First-principles data

When a neutral Se vacancy (next to 2 Mo and 1 V) in WMo2VSe8 (Pmm2) (24-atom cell) is calculated with PBEsol+DMFT, the largest paramagnetic-state d-shell local moment at long times is 0.773 Bohr magnetons and the largest instantaneous d-shell magnetic moment is 1.999 Bohr magnetons.
We ran TM on Cs3KCl4 (Cmmm) and found that its computed width of the largest electronic gap close to E$_{F}$ is 4.670 eV and its computed energy separation between the highest filled and lowest empty states is 4.670 eV.
We ran DFT (r2SCAN) on Bi replacing Ge (site 3 of 3) in orthorhombic Sr$_{2}$PtCu$_{3}$Ge$_{4}$ (C222) (1 in 12) (remark: doubtful) and found that its ΔE$_{sub}$ is 0.27 eV.
When the orthorhombic Cs$_{2}$Pd$_{3}$S$_{4}$(110) surface (Fmmm) (8.1 Å film) is calculated with HISS (remark: doubtful: the run may have ended in a false, metastable or unconverged electronic or spin state), the computed energy gap is 0.00 eV.
We ran SevenNet-0 (machine-learned potential) on monoclinic Cs$_{3}$PSeS$_{2}$ (Cm) and found that its mixing enthalpy with respect to R3m Cs$_{3}$PS$_{3}$ and R3m Cs$_{3}$PSe$_{3}$ is -1.220 meV/atom.
We ran SCAN+rVV10 on rhombohedral Sc$_{2}$Te$_{3}$ (R$\bar{3}$) and found that its electron band mass is 0.89 m_0.
We ran optB88-vdW on tetragonal FeSn$_{2}$ (I4/mcm) (remark: not the ground state) and found that its electronic density of states near the Fermi level (within about 0.4 eV) is 0.652 states/eV per atom, its spin polarization P close to the Fermi level is -25.43 % and its largest local magnetic moment (spin contribution) is 1.758 Bohr magnetons. Experiment gives FeSn2 (I4/mcm) an ordered moment of 1.64 μB (C16 (CuAl2 type), for Fe, 5 K).
We ran HSEsol on the monoclinic Ta$_{2}$Nb$_{9}$(001) surface (C2/m) (18.6 Å film) (remark: doubtful: it includes the strain energy of another functional's geometry) and found that its surface energy γ is 2.85 J m-2.
We ran WC on a neutral interstitial F atom in tetragonal In$_{2}$GaAl$_{3}$Sb$_{6}$ (P$\bar{4}$m2) (24-atom cell) and found that its computed width of the largest electronic gap close to E$_{F}$ is 0.353 eV and its computed energy separation between the highest filled and lowest empty states is 0.000 eV.
When monoclinic Ba$_{2}$Mg$_{3}$Si$_{4}$ (C2/m) is calculated with DFT (r2SCAN), the electronic density of states near the Fermi level (within about 0.4 eV) is 0.254 states/eV per atom.
We ran r²SCANh on Sc2I3 (C2/m) and found that its computed width of the largest electronic gap close to E$_{F}$ is 0.951 eV and its computed energy separation between the highest filled and lowest empty states is 0.951 eV.
We ran PET-MAD-S 1.6 (machine-learned potential) on CaIrIn2 (Cmcm) and found that its compression modulus is 71 GPa.
When monoclinic Y$_{2}$Au$_{2}$ZnHg$_{2}$ (Cm) is calculated with DFT (LDA) (remark: doubtful: it includes the strain energy of another functional's geometry), the mixing enthalpy with respect to C2/m Y$_{2}$Au$_{2}$Zn$_{3}$ and C2/m Y$_{2}$Au$_{2}$Hg$_{3}$ is -10.48 meV/atom.
We ran DFT (r2SCAN) on the (11-20) surface of CdZn2S2Te (P3m1) (4.1 Å film) and found that its EA is 3.28 eV.
When Mg2Zn3S4Se (Imm2) is calculated with HISS, the computed direct gap E$_{g}$,dir is 3.827 eV.
We ran hybrid DFT (HSE06) on a neutral Ge vacancy in triclinic Cs$_{2}$GeSe$_{4}$ (P$\bar{1}$) (28-atom cell, from the pure elements) (remark: doubtful: it includes the strain energy of another functional's geometry) and found that its defect formation enthalpy ΔH$_{f}$ is 2.10 eV.
We ran DFT (PBEsol) on the tetragonal Zr$_{2}$Pt$_{2}$GaSb(110) surface (I$\bar{4}$2d) (4.4 Å film) and found that its surface energy γ is 1.78 J m-2.
We ran PET-MAD-S 1.6 (machine-learned potential) on RaSr2Cd6As6 (P-31m) and found that its ΔE$_{f}$ is -0.74 eV atom⁻¹.
When Ge replacing Bi in cubic La$_{3}$Au$_{3}$Bi$_{4}$ (I$\bar{4}$3d) (1 in 16) is calculated with hybrid DFT (HSE06), the computed width of the largest electronic gap close to E$_{F}$ is 0.670 eV and the computed energy separation between the highest filled and lowest empty states is 0.000 eV.
We ran DFT (r2SCAN) on a neutral Nb vacancy in rhombohedral CaB$_{2}$NbO$_{6}$ (R$\bar{3}$) (40-atom cell) and found that its electronic density of states near the Fermi level (within about 0.4 eV) is 0.283 states/eV per atom.
We ran DFT (LDA) on the tetragonal MnAuAg(110) surface (I4mm) (7.1 Å film) and found that its electronic density of states near the Fermi level (within about 0.2 eV) is 0.574 states/eV per atom, its spin polarization P close to the Fermi level is -30.29 % and its largest local magnetic moment (spin contribution) is 4.128 Bohr magnetons.
When the monoclinic Pt$_{2}$Pd$_{3}$Zn$_{2}$(100) surface (C2/m) (4.4 Å film) is calculated with hybrid DFT (HSE06), the E$_{vac}$ − E$_{F}$ is 4.79 eV.
We ran r²SCAN+rVV10 on a neutral B vacancy in tetragonal B$_{2}$AsP (P$\bar{4}$m2) (32-atom cell, from the pure elements) (remark: doubtful: it includes the strain energy of another functional's geometry) and found that its defect formation enthalpy ΔH$_{f}$ is 3.41 eV.
We ran DFT (r2SCAN) on Re substituting for Ti in Heusler TiCo2Al (Fm-3m) (1 in 8) and found that its ΔE$_{sub}$ is 1.26 eV.